r2SCAN with HSE06 band edges gives F-site O in matlockite-type SrClF (optimal growth conditions for forming the defect) a ΔE_f(q = +2) with the Fermi energy at the VBM of -0.93 eV, a ΔE_f(q = +1) with the Fermi energy at the VBM of -0.60 eV, a ΔE_f(q = 0) with the Fermi energy at the VBM of 1.28 eV and a ΔE_f(q = -1) with the Fermi energy at the VBM of 3.83 eV.
r2SCAN+U predicts that a (10-10) slab of barium chromium tungsten oxide Ba3Cr2WO9 (P63/mmc) (top layer 2 O, then Ba2Cr2O2) has a specific surface energy of 1.26 J m-2.
HSE predicts that Cl on O's site in Tm4O4(BO3)Cl (P21/c) (site 4e at 0.18 0.12 0.28) (remark: 4f levels left out) has a (+1/0) donor level above the valence band of 5.62 eV, a (+1/0) donor level below the conduction band of 0.91 eV, a (0/−1) acceptor level above the valence band of 5.75 eV and a (0/−1) acceptor level below the conduction band of 0.78 eV.
r²SCAN predicts that phosphorus dissolved at low concentration in titanium silicide Ti5Si3 (P63/mcm) (remark: it replaces Si) has a solution energy E_sol at solute saturation of 0.01 eV and a volume change of the host lattice of -2.7 Å³ per solute atom.
HSE gives a (0001) slab of 6H-Ru2YBa3O9 (top layer a half layer of Y, then 3 O, from the bulk band edges) an electron affinity of 1.07 eV.
r²SCAN gives a random alloy of GaN0.933P0.067 (P63mc) an E_form of -0.58 eV/atom.
r²SCAN predicts that the (001) surface of SrCu2Ge2 (I4/mmm) (ending in half a plane of Sr over Ge) has a specific surface energy of 1.20 J m-2.
r²SCAN gives a (100) slab of calcium lanthanum titanium oxide CaLaTi2O6 (Pmn21) (top layer 2 O, then 2 Ti) a WF of 2.87 eV.